{"compound": "La2Sr(10-11) slab", "space_group": "P-3m1", "system": "9.3 Å film", "method": "r2SCAN+D4", "work function φ [eV]": 2.71}
{"compound": "Ti10CuSb5", "space_group": "C2", "system": "neutral Sb vacancy (next to 10 Ti), 32-atom cell", "method": "r2SCAN", "electronic DOS in a window of about ±0.4 eV centered on the Fermi energy [states/eV per atom]": 0.921}
{"compound": "Ti3Cu4Si2", "space_group": "P-62m", "system": "(10-10) surface, 15.7 Å film", "method": "PBEsol", "work function φ [eV]": 3.73}
{"compound": "Pb8S3Se3Te2", "space_group": "Pm", "system": "neutral Se vacancy (V_{Se}) (site 1 of 3), 32-atom cell, from the pure elements", "method": "SevenNet-l3i5 (machine-learned potential)", "energy of formation [eV]": 1.78}
{"compound": "Mo5Ti2", "space_group": "R-3m", "method": "EAM (force field)", "remark": "without LO-TO splitting", "ω_max(Γ) [cm^-1]": 294}
{"compound": "AlTiN2", "space_group": "R-3m", "method": "LDA", "electronic DOS in a window of about ±0.2 eV centered on the Fermi energy [states/eV per atom]": 0.335, "mean Fermi velocity ⟨vF⟩ [10⁵ m/s]": 4.914}
{"compound": "SnPd3(100) slab", "space_group": "I4/mmm", "system": "4.1 Å film", "method": "r2SCAN", "average nearest-neighbor distance [Å]": 2.716, "slab thickness between the outermost nuclei [Å]": 2.265, "closest atom–atom distance [Å]": 2.704}
{"compound": "Tl2KBr3(010) slab", "space_group": "Immm", "system": "16.4 Å film", "method": "PBEsol", "surface formation energy [J/m²]": 0.10}
{"compound": "BaInP", "space_group": "P4/nmm", "system": "(110) surface, 9.6 Å film", "method": "r2SCAN", "work function φ [eV]": 3.53}
{"compound": "Th2S2SeH2", "system": "2D sheet", "method": "HSE12", "valence band maximum below the vacuum level [eV]": 8.07}
{"compound": "Sr4Ti4O11", "space_group": "Pmm2", "method": "r2SCAN", "electronic DOS in a window of about ±0.4 eV centered on the Fermi energy [states/eV per atom]": 0.242, "spin polarization near the Fermi level [%]": 27.09, "largest single-site spin moment (m_max) [μ_B]": 0.263}
{"compound": "CsBF4", "space_group": "Pnma", "system": "(001) surface, 11.5 Å film", "method": "r2SCAN+D3(BJ)-ATM+SOC", "electron affinity (EA) [eV]": 0.58}